DFT results

According to RPBE//rev-vdW-DF2, H2* dissociation to 2 H* on acac/Ru(0001) at 1.9 acac/nm² (1.59 nm² cell, acac: acetylacetonate) (remark: the clean surface's cell may differ in width) has a ΔΔE_TS (covered − clean, each vs. gas phase) of 0.19 eV.